Calculated properties

In3AsS3 [Cm] / r2SCAN+rVV10 / magnetic moment 0.00 μB per atom